Relaxed structures from a DFT study of interstitial H near the interface of Al2O3 on In-terminated InP(001)

They can include metastable forms and reference structures, such as a clean host or a free molecule. Learned potentials proposed many of the starting structures, and made any amorphous part.

A periodic cell (Al58H3In56O98P48, charge -1), relaxed in r2SCAN:
263
Lattice="11.8136 0 0 0 11.8136 0 0.3338 0.4991 31.6408" pbc="T T T"
In 0.481 0.119 0.068
O 7.899 10.835 0.117
In 8.998 3.063 0.154
In 2.761 3.319 0.236
In 11.5 6.313 0.168
In 6.071 0.036 0.439
In 2.952 9.086 1.006
In 8.938 9.229 0.951
P 4.53 4.833 1.468
P 7.452 1.759 1.7
P 10.286 4.665 1.698
P 1.465 1.72 1.767
P 1.361 7.413 1.843
P 7.321 7.487 1.777
P 10.664 10.772 1.883
P 4.566 10.635 2.063
In 5.998 3.385 3.036
In 11.809 3.214 3.206
In 3.064 6.062 3.226
In 2.891 0.288 3.319
In 8.971 0.264 3.253
In 8.862 6.11 3.277
In 0.058 9.1 3.344
In 6.019 8.997 3.413
H 3.21 3.152 3.469
P 4.077 2.282 4.284
P 1.471 4.701 4.707
P 10.349 7.605 4.745
P 7.495 10.582 4.73
P 10.366 1.78 4.768
P 7.413 4.64 4.761
P 4.422 7.584 4.789
P 1.569 10.546 4.827
In 5.763 0.456 5.913
In 11.848 0.256 6.205
In 5.946 6.125 6.233
In 11.841 6.162 6.204
In 8.908 9.115 6.215
In 8.867 3.166 6.292
In 2.911 3.291 6.294
In 3.049 9.111 6.335
P 7.404 1.633 7.69
P 1.538 1.69 7.717
P 4.494 4.657 7.742
P 10.394 4.665 7.706
P 1.52 7.602 7.72
P 7.435 7.619 7.696
P 4.58 10.607 7.687
P 10.399 10.573 7.702
In 3.052 0.189 9.155
In 8.917 0.243 9.168
In 6.003 3.146 9.164
In 11.862 3.172 9.18
In 3.013 6.139 9.191
In 8.919 6.149 9.165
In 5.95 9.094 9.175
In 11.865 9.096 9.176
P 7.448 4.671 10.648
P 4.485 1.711 10.65
P 10.415 1.687 10.678
P 1.515 4.674 10.655
P 4.508 7.58 10.677
P 10.402 7.607 10.666
P 1.521 10.579 10.653
P 7.457 10.552 10.655
In 5.998 0.253 12.098
In 3 3.196 12.095
In 8.946 3.207 12.098
In 2.975 9.05 12.069
In 8.915 9.074 12.126
In 11.875 0.216 12.173
In 5.994 6.125 12.16
In 11.866 6.133 12.16
P 4.477 10.532 13.479
P 1.516 1.773 13.609
P 7.472 1.758 13.576
P 4.488 4.636 13.604
P 1.524 7.63 13.64
P 10.358 10.54 13.636
P 10.406 4.636 13.65
P 7.506 7.573 13.659
In 3.047 12.047 14.908
In 5.998 9.16 14.967
In 8.923 0.29 15.071
In 5.952 3.159 15.078
In 3.008 6.107 15.053
In 11.773 9.016 15.13
In 11.85 3.181 15.183
In 8.958 6.065 15.182
P 4.617 7.576 16.445
P 1.42 10.731 16.374
P 4.641 1.457 16.46
P 7.286 10.759 16.473
P 1.568 4.693 16.603
P 10.41 1.638 16.672
P 7.432 4.561 16.65
P 10.495 7.438 16.757
In 2.978 9.11 17.448
In 8.821 9.113 17.545
In 3.041 2.921 17.652
In 6.325 6.424 17.963
In 0.331 0.411 18.185
In 8.843 2.98 18.176
O 1.493 7.941 18.361
In 6.038 0.338 18.453
In 0.467 6.155 18.459
O 7.297 8.1 18.607
O 1.502 2.014 18.786
O 7.766 1.392 19.148
O 4.425 3.3 19.157
H 9.604 4.053 19.303
O 2.656 10.143 19.308
O 8.601 10.238 19.364
O 3.343 5.97 19.667
Al 1.294 8.992 19.74
O 4.298 0.665 19.759
O 5.608 10.229 19.811
O 0.672 4.582 19.913
Al 7.119 9.288 19.92
Al 4.569 4.807 19.995
O 6.044 5.81 19.969
O 11.396 9.33 19.983
O 11.523 11.774 20.114
Al 1.09 2.903 20.237
Al 10.077 10.651 20.327
Al 3.954 10.83 20.323
O 11.699 6.932 20.629
Al 4.347 2.215 20.742
Al 7.926 1.405 20.957
O 11.374 2.456 21.002
O 6.215 2.163 21.124
Al 3.044 6.787 21.141
O 2.233 8.312 21.094
O 2.562 2.913 21.227
O 9.493 0.442 21.337
Al 0.402 5.48 21.398
O 7.123 8.224 21.385
Al 6.161 6.704 21.537
Al 10.933 8.326 21.494
O 4.715 4.001 21.586
O 9.539 9.537 21.608
O 8.493 3.048 21.699
Al 11.338 0.791 21.805
O 3.154 10.627 21.988
Al 10.219 3.244 22.132
Al 6.653 3.662 22.123
O 2.069 5.63 22.135
O 4.497 6.891 22.135
O 7.261 11.936 22.134
O 4.234 1.155 22.343
O 10.878 4.874 22.401
O 1.207 0.887 22.549
Al 3.025 4.055 22.59
O 6.873 5.427 22.553
O 9.825 7.374 22.628
Al 2.126 9.237 22.621
Al 8.435 8.558 22.678
O 0.306 9.047 22.673
Al 5.91 1.052 22.809
Al 8.909 11.508 23.011
Al 2.818 12.11 23.001
O 10.804 11.455 23.215
O 10.932 2.28 23.442
O 6.444 2.663 23.572
Al 10.193 6.009 23.649
O 1.566 3.705 23.761
O 2.845 8.086 23.786
O 4.104 4.724 23.874
O 8.502 9.972 23.857
Al 0.994 2.018 23.959
Al 3.773 6.542 23.976
O 7.571 7.694 24.018
Al 11.733 10.211 23.978
O 8.764 1.107 24.151
O 1.751 10.323 24.232
Al 7.163 6.01 24.251
O 8.874 5.182 24.442
O 2.746 1.21 24.544
O 6.091 0.418 24.579
O 11.672 6.343 24.591
Al 7.261 1.727 24.803
O 5.277 6.838 24.845
Al 1.133 5.084 24.869
Al 10.233 1.625 25.098
Al 8.132 8.945 25.287
Al 2.363 8.962 25.251
O 12.02 1.405 25.411
Al 4.99 4.514 25.385
O 6.726 4.747 25.418
O 2.566 5.94 25.383
O 10.955 9.551 25.408
O 6.321 9.559 25.564
O 9.409 7.577 25.751
Al 8.46 4.121 25.897
Al 11.325 7.752 25.873
O 10.159 3.311 25.969
Al 5.373 8.159 26.04
Al 3.653 1.369 26.064
O 4.579 2.931 26.126
Al 6.039 11.228 26.052
O 7.768 2.491 26.246
O 1.005 4.258 26.449
O 1.206 8.303 26.38
O 3.695 8.735 26.361
O 9.685 0.454 26.483
O 4.523 11.783 26.735
O 8.548 9.716 26.887
Al 10.228 10.51 26.882
Al 0.72 0.959 26.997
O 4.471 5.303 26.996
Al 2.589 5.068 27.144
Al 11.372 3.577 27.24
O 11.067 6.52 27.197
Al 9.302 6.636 27.237
O 6.537 7.447 27.221
O 12.037 11.155 27.23
O 2.359 1.425 27.307
O 8.617 5.041 27.434
O 6.898 12.077 27.396
Al 8.384 1.277 27.591
Al 2.566 8.067 27.749
Al 4.794 3.621 27.893
O 11.498 1.978 28.032
O 1.895 6.407 28.105
Al 7.621 8.854 28.246
Al 5.537 6.316 28.25
O 3.055 3.777 28.364
O 10.777 9.42 28.41
O 4.128 7.521 28.534
Al 5.361 12.128 28.536
O 4.867 2.044 28.613
O 6.137 4.615 28.636
Al 12.056 6.12 28.567
O 6.038 9.69 28.581
O 8.54 2.669 28.75
O 8.816 7.472 28.651
O 11.644 4.416 28.816
Al 0.383 10.35 28.768
Al 3.046 1.905 28.942
Al 7.869 4.25 28.909
O 1.975 9.505 28.853
O 9.192 12.117 29.033
O 3.662 11.925 29.332
Al 10.639 1.22 29.416
Al 5.147 8.553 29.549
Al 9.979 8.402 29.676
O 8.432 9.538 29.747
O 11.443 7.11 29.805
O 6.136 7.115 29.882
O 11.769 11.697 29.887
Al 2.997 10.487 29.975
Al 8.036 11.206 30.009
O 6.431 12.007 30.021
O 1.71 2.14 30.117
Al 0.556 3.488 30.178
O 8.131 4.843 30.599
O 10.891 2.484 30.713
O 4.156 9.361 30.706
H 4.251 2.965 30.87
O 1.275 4.752 31.171
O 10.36 8.466 31.421
O 2.099 10.825 31.435
In 6.813 6.253 31.616

A periodic cell (Al58H3In56O98P48, charge -1), relaxed in r2SCAN:
263
Lattice="11.8136 0 0 0 11.8136 0 0.3338 0.4991 31.6408" pbc="T T T"
In 0.391 0.088 0.042
In 2.633 3.291 0.139
O 7.93 10.844 0.057
In 9.059 3.116 0.197
In 11.463 6.307 0.187
In 6.122 0.033 0.408
In 2.957 9.12 0.988
In 8.839 9.176 0.956
P 7.432 1.81 1.699
P 1.452 1.687 1.772
P 10.269 4.718 1.781
P 7.137 7.547 1.79
P 1.336 7.482 1.862
P 10.57 10.766 1.869
P 4.555 10.698 2.034
P 3.978 4.391 2.156
H 3.15 3.588 2.994
In 8.944 0.335 3.229
In 11.818 3.245 3.212
In 5.977 3.27 3.237
In 8.741 6.23 3.225
In 11.828 9.163 3.336
In 2.958 0.385 3.36
In 6.033 9.099 3.417
In 2.882 6.239 3.473
P 10.313 7.641 4.746
P 4.513 1.79 4.808
P 10.348 1.819 4.772
P 7.39 4.719 4.789
P 1.533 10.623 4.805
P 7.473 10.689 4.793
P 1.398 4.69 4.851
P 4.415 7.722 4.856
In 11.821 0.3 6.212
In 2.974 3.239 6.244
In 5.902 6.186 6.25
In 8.899 9.153 6.23
In 5.943 0.282 6.267
In 8.866 3.251 6.256
In 11.753 6.191 6.273
In 2.961 9.183 6.328
P 1.498 1.753 7.722
P 4.441 4.711 7.737
P 1.466 7.663 7.738
P 7.402 7.678 7.712
P 10.37 10.626 7.719
P 7.41 1.766 7.754
P 10.319 4.711 7.774
P 4.469 10.636 7.776
In 2.97 0.296 9.21
In 8.897 0.278 9.193
In 5.931 3.25 9.202
In 11.836 3.228 9.191
In 2.963 6.19 9.184
In 8.861 6.215 9.206
In 5.937 9.133 9.208
In 11.822 9.149 9.2
P 10.381 1.74 10.684
P 4.455 1.773 10.68
P 1.484 4.728 10.668
P 7.407 4.729 10.685
P 4.467 7.629 10.674
P 10.368 7.658 10.691
P 1.48 10.626 10.679
P 7.426 10.607 10.676
In 5.969 0.306 12.121
In 2.965 3.257 12.116
In 8.916 3.257 12.114
In 2.946 9.098 12.081
In 8.888 9.124 12.149
In 11.831 0.264 12.19
In 5.954 6.19 12.181
In 11.836 6.18 12.175
P 4.453 10.574 13.485
P 1.484 1.817 13.611
P 7.452 1.802 13.587
P 4.46 4.69 13.615
P 1.501 7.672 13.647
P 10.384 4.677 13.66
P 7.482 7.621 13.672
P 10.329 10.587 13.655
In 3.021 0.279 14.908
In 5.976 9.207 14.977
In 8.904 0.342 15.091
In 5.93 3.207 15.081
In 2.982 6.153 15.067
In 11.753 9.056 15.137
In 11.829 3.221 15.197
In 8.937 6.104 15.191
P 4.636 1.487 16.445
P 4.605 7.612 16.444
P 1.406 10.765 16.372
P 7.277 10.79 16.479
P 1.556 4.723 16.607
P 10.402 1.675 16.685
P 7.418 4.592 16.651
P 10.488 7.466 16.755
In 2.966 9.144 17.441
In 8.818 9.14 17.544
In 3.041 2.949 17.643
In 6.31 6.454 17.961
In 0.323 0.43 18.193
In 8.836 3.017 18.188
O 1.492 7.96 18.347
In 6.042 0.358 18.45
In 0.466 6.177 18.471
O 7.293 8.125 18.596
O 1.51 2.028 18.766
O 7.784 1.402 19.132
O 4.439 3.305 19.139
H 9.594 4.111 19.295
O 2.657 10.156 19.304
O 8.611 10.248 19.366
O 4.3 0.669 19.731
O 3.364 5.975 19.656
Al 1.301 9 19.738
O 5.614 10.238 19.806
O 0.696 4.59 19.902
Al 7.125 9.302 19.923
Al 4.586 4.809 19.985
O 6.059 5.815 19.956
O 11.399 9.329 19.977
O 11.539 11.774 20.117
Al 1.102 2.908 20.224
Al 10.092 10.658 20.328
Al 3.964 10.834 20.314
O 11.715 6.932 20.617
Al 4.356 2.213 20.724
Al 7.943 1.395 20.944
O 11.378 2.459 20.959
O 6.228 2.15 21.101
Al 3.065 6.786 21.135
O 2.246 8.306 21.081
O 2.577 2.911 21.21
O 9.508 0.438 21.331
Al 0.424 5.48 21.392
O 7.138 8.223 21.374
Al 6.179 6.702 21.53
Al 10.945 8.328 21.487
O 4.731 3.991 21.569
O 9.55 9.546 21.61
O 8.504 3.042 21.676
Al 11.344 0.81 21.822
O 3.175 10.61 21.976
Al 10.233 3.246 22.102
Al 6.665 3.648 22.107
O 2.091 5.625 22.124
O 4.517 6.885 22.128
O 7.269 11.91 22.099
O 4.246 1.136 22.309
O 10.9 4.867 22.385
O 1.23 0.873 22.524
O 6.884 5.413 22.529
Al 3.043 4.047 22.577
O 9.843 7.369 22.607
Al 2.141 9.225 22.614
Al 8.448 8.549 22.671
O 0.321 9.044 22.661
Al 5.921 1.03 22.778
Al 8.915 11.478 22.994
Al 2.836 12.091 22.98
O 10.811 11.444 23.225
O 10.958 2.229 23.373
O 6.451 2.638 23.547
Al 10.218 6.01 23.636
O 1.585 3.693 23.741
O 2.859 8.068 23.774
Al 1.038 1.999 23.942
O 4.126 4.705 23.862
O 8.506 9.952 23.857
Al 3.795 6.526 23.977
O 7.584 7.669 23.996
Al 11.75 10.2 23.978
O 8.76 1.098 24.11
Al 7.184 5.987 24.228
O 1.773 10.315 24.215
O 8.896 5.148 24.376
O 6.09 0.388 24.542
O 2.772 1.207 24.513
O 11.708 6.327 24.565
Al 7.257 1.701 24.784
O 5.297 6.808 24.849
Al 1.164 5.068 24.861
Al 10.266 1.563 25.027
Al 2.389 8.958 25.239
Al 8.144 8.908 25.283
O 12.048 1.356 25.369
Al 5.024 4.491 25.372
O 6.763 4.706 25.377
O 2.604 5.915 25.385
O 10.981 9.518 25.4
O 6.331 9.524 25.55
O 9.443 7.528 25.701
Al 8.509 4.069 25.809
O 10.199 3.253 25.87
Al 11.365 7.731 25.852
Al 3.666 1.352 26.039
Al 6.026 11.191 26.01
O 4.624 2.893 26.104
Al 5.387 8.128 26.057
O 7.789 2.453 26.23
O 3.718 8.741 26.341
O 1.026 4.236 26.426
O 1.24 8.278 26.356
O 9.715 12.197 26.398
O 4.52 11.757 26.708
O 8.57 9.656 26.885
Al 10.247 10.456 26.892
Al 0.72 0.93 26.977
O 4.531 5.262 27
Al 2.622 5.051 27.142
Al 11.371 3.56 27.187
O 11.113 6.522 27.181
Al 9.348 6.598 27.199
O 6.603 7.401 27.177
O 12.042 11.126 27.223
O 2.364 1.401 27.274
O 8.739 4.963 27.338
O 6.892 12.038 27.34
Al 8.428 1.149 27.487
Al 2.585 8.052 27.737
Al 4.857 3.579 27.872
O 11.529 1.974 27.999
O 1.916 6.384 28.106
Al 5.633 6.255 28.227
Al 7.638 8.77 28.245
O 3.098 3.742 28.319
O 10.787 9.401 28.434
O 6.299 4.501 28.536
O 4.166 7.494 28.468
Al 5.361 12.092 28.512
O 4.88 2.012 28.622
O 8.864 2.525 28.628
Al 12.072 6.109 28.57
O 8.859 7.417 28.617
O 6.064 9.624 28.591
Al 8.065 4.101 28.783
O 11.64 4.402 28.767
O 1.961 9.493 28.837
Al 0.365 10.375 28.793
Al 3.051 1.887 28.896
O 9.179 11.968 28.925
Al 10.47 1.321 29.327
O 3.661 11.896 29.303
Al 5.171 8.468 29.556
Al 9.983 8.356 29.686
O 6.16 7.015 29.827
O 11.458 7.097 29.814
O 8.426 9.45 29.766
O 11.709 11.77 29.845
Al 3 10.453 29.948
Al 8.027 11.125 29.959
O 6.443 11.98 29.984
O 1.788 2.204 30.144
Al 0.515 3.466 30.131
O 8.446 4.701 30.378
O 10.896 2.464 30.715
O 4.146 9.31 30.685
H 4.382 3.53 30.808
O 1.168 4.754 31.151
O 10.342 8.44 31.448
O 2.074 10.823 31.393
In 6.698 5.734 31.486

A periodic cell (Al58H3In56O98P48, charge +1), relaxed in r2SCAN:
263
Lattice="11.8136 0 0 0 11.8136 0 0.3338 0.4991 31.6408" pbc="T T T"
In 0.512 0.137 0.051
In 8.942 3.008 0.055
In 11.506 6.28 0.136
O 7.874 10.856 0.099
In 2.749 3.283 0.172
In 6.04 0.037 0.406
In 8.913 9.23 0.863
In 2.933 9.084 0.989
P 4.531 4.73 1.509
P 10.2 4.647 1.607
P 7.408 1.765 1.679
P 7.299 7.501 1.748
P 1.541 1.721 1.812
P 1.357 7.394 1.834
P 10.642 10.775 1.83
P 4.535 10.649 2.041
In 11.698 3.176 3.04
In 5.933 3.299 3.113
In 3.147 6.101 3.148
In 8.966 0.299 3.173
In 8.836 6.106 3.218
In 0.041 9.109 3.284
In 2.942 0.324 3.385
In 5.973 9 3.352
P 1.336 4.783 4.466
P 4.585 1.75 4.708
P 10.368 1.776 4.727
P 7.402 4.642 4.729
P 10.34 7.602 4.693
P 7.516 10.565 4.667
P 4.433 7.582 4.785
P 1.55 10.54 4.786
H 1.865 3.727 5.265
In 6.042 0.191 6.175
In 11.847 0.243 6.16
In 8.89 3.196 6.224
In 5.995 6.148 6.208
In 11.816 6.179 6.202
In 8.935 9.105 6.203
In 3.01 9.095 6.276
In 3.386 2.898 6.574
P 1.52 1.674 7.718
P 7.444 1.7 7.703
P 10.395 4.663 7.683
P 1.517 7.601 7.696
P 7.451 7.639 7.685
P 4.519 10.586 7.687
P 10.404 10.585 7.678
P 4.554 4.724 7.779
In 3.023 0.194 9.214
In 8.933 0.228 9.18
In 6.027 3.186 9.239
In 11.871 3.206 9.189
In 2.981 6.155 9.213
In 8.938 6.166 9.163
In 5.975 9.101 9.182
In 11.856 9.096 9.169
P 4.506 7.602 10.648
P 4.489 1.72 10.65
P 10.416 1.701 10.651
P 1.514 4.683 10.665
P 7.485 4.699 10.662
P 10.407 7.617 10.661
P 1.508 10.562 10.656
P 7.455 10.568 10.651
In 6.002 0.263 12.123
In 3.002 3.206 12.118
In 8.963 3.213 12.123
In 2.981 9.054 12.091
In 8.918 9.082 12.135
In 11.865 0.226 12.179
In 11.863 6.147 12.182
In 5.996 6.151 12.164
P 4.478 10.544 13.478
P 1.507 1.78 13.598
P 7.474 1.77 13.575
P 4.493 4.657 13.591
P 1.525 7.639 13.641
P 10.356 10.553 13.629
P 10.412 4.647 13.656
P 7.505 7.589 13.653
In 3.043 0.246 14.914
In 6 9.174 14.981
In 8.923 0.3 15.085
In 5.952 3.178 15.087
In 3.011 6.117 15.066
In 11.772 9.03 15.14
In 11.85 3.188 15.203
In 8.957 6.078 15.193
P 4.617 7.588 16.444
P 1.423 10.741 16.368
P 4.642 1.469 16.45
P 7.287 10.77 16.474
P 7.434 4.573 16.648
P 1.573 4.699 16.601
P 10.411 1.642 16.675
P 10.496 7.45 16.752
In 2.978 9.12 17.457
In 8.823 9.122 17.556
In 3.04 2.923 17.659
In 6.323 6.432 17.97
In 0.334 0.408 18.197
In 8.841 2.984 18.187
O 1.48 7.959 18.348
In 6.031 0.345 18.469
In 0.486 6.161 18.475
O 7.288 8.115 18.601
O 1.492 2.023 18.778
O 7.762 1.399 19.146
O 4.425 3.31 19.15
H 9.605 4.074 19.291
O 2.639 10.16 19.302
O 8.588 10.251 19.362
O 4.284 0.678 19.749
O 3.325 5.977 19.66
Al 1.276 9.002 19.738
O 5.597 10.246 19.798
O 0.663 4.586 19.91
Al 7.107 9.299 19.921
Al 4.555 4.818 19.993
O 6.03 5.823 19.964
O 11.375 9.334 19.97
O 11.515 11.778 20.116
Al 1.08 2.907 20.237
Al 10.064 10.662 20.328
Al 3.939 10.843 20.32
O 11.696 6.94 20.62
Al 4.339 2.224 20.742
Al 7.919 1.412 20.96
O 11.363 2.462 20.996
O 6.207 2.167 21.121
Al 3.032 6.796 21.138
O 2.225 8.322 21.085
O 2.555 2.92 21.221
O 9.485 0.449 21.337
Al 0.393 5.486 21.397
O 7.109 8.235 21.383
Al 6.151 6.714 21.536
Al 10.919 8.332 21.487
O 4.706 4.009 21.581
O 9.527 9.548 21.608
O 8.482 3.057 21.693
Al 11.327 0.8 21.809
O 3.143 10.635 21.982
Al 10.209 3.252 22.125
Al 6.643 3.67 22.119
O 2.059 5.637 22.132
O 4.486 6.896 22.131
O 7.252 11.943 22.136
O 4.225 1.161 22.338
O 10.868 4.881 22.396
O 1.197 0.895 22.545
O 6.864 5.435 22.548
Al 3.015 4.061 22.584
O 9.812 7.38 22.62
Al 2.116 9.244 22.615
Al 8.423 8.568 22.677
O 0.295 9.057 22.662
Al 5.9 1.06 22.808
Al 8.898 11.514 23.012
Al 2.808 12.116 22.994
O 10.792 11.467 23.223
O 10.92 2.286 23.436
O 6.434 2.672 23.571
Al 10.182 6.016 23.639
O 1.556 3.712 23.756
O 2.834 8.09 23.779
O 4.093 4.729 23.869
O 8.491 9.98 23.861
Al 0.984 2.027 23.951
Al 3.765 6.547 23.967
O 7.558 7.702 24.019
Al 11.723 10.216 23.97
O 8.749 1.114 24.156
Al 7.154 6.016 24.245
O 1.74 10.325 24.229
O 8.867 5.19 24.441
O 2.736 1.211 24.542
O 6.076 0.43 24.584
O 11.66 6.353 24.584
Al 7.248 1.74 24.805
O 5.267 6.837 24.846
Al 1.121 5.093 24.858
Al 10.224 1.629 25.089
Al 2.353 8.965 25.245
Al 8.125 8.952 25.287
O 12.011 1.424 25.409
Al 4.982 4.522 25.376
O 6.717 4.752 25.415
O 2.555 5.944 25.379
O 10.947 9.556 25.404
O 6.317 9.564 25.579
O 9.394 7.588 25.752
Al 8.449 4.127 25.887
Al 11.314 7.757 25.862
O 10.143 3.309 25.973
Al 5.366 8.159 26.035
Al 6.037 11.236 26.05
Al 3.648 1.371 26.052
O 4.565 2.938 26.126
O 7.752 2.499 26.258
O 0.992 4.269 26.444
O 1.197 8.308 26.38
O 3.688 8.736 26.357
O 9.683 0.465 26.489
O 4.523 11.793 26.746
O 8.545 9.722 26.897
Al 10.223 10.514 26.872
Al 0.717 0.961 26.984
O 4.454 5.306 26.994
Al 2.577 5.072 27.128
Al 11.364 3.577 27.229
O 11.052 6.521 27.184
Al 9.288 6.638 27.228
O 6.522 7.452 27.237
O 12.028 11.161 27.225
O 2.354 1.423 27.303
O 8.601 5.043 27.429
O 6.895 12.078 27.404
Al 8.379 1.288 27.59
Al 2.562 8.068 27.737
Al 4.774 3.628 27.883
O 11.515 1.985 28.044
O 1.895 6.407 28.101
Al 5.513 6.317 28.246
Al 7.629 8.852 28.251
O 3.033 3.779 28.369
O 10.779 9.418 28.409
Al 12.053 6.122 28.537
O 4.12 7.532 28.538
Al 5.349 12.149 28.52
O 4.855 2.059 28.621
O 6.113 4.619 28.634
O 6.066 9.685 28.63
O 8.812 7.467 28.656
O 8.526 2.675 28.78
O 11.631 4.421 28.813
O 1.976 9.507 28.849
Al 0.387 10.345 28.751
Al 3.038 1.904 28.926
Al 7.84 4.257 28.884
O 9.188 12.119 29.032
O 3.653 11.935 29.337
Al 10.649 1.195 29.403
Al 5.144 8.547 29.559
Al 9.992 8.39 29.666
O 11.459 7.11 29.788
O 8.455 9.536 29.773
O 6.096 7.089 29.915
O 11.789 11.693 29.885
Al 2.994 10.489 29.963
Al 8.013 11.205 29.98
O 6.414 12.023 30.008
O 1.733 2.154 30.156
Al 0.545 3.485 30.154
O 8.092 4.846 30.585
O 10.903 2.457 30.715
O 4.15 9.364 30.712
H 4.316 2.971 30.881
O 1.261 4.728 31.189
O 10.364 8.425 31.424
O 2.097 10.826 31.433
In 6.8 6.226 31.619
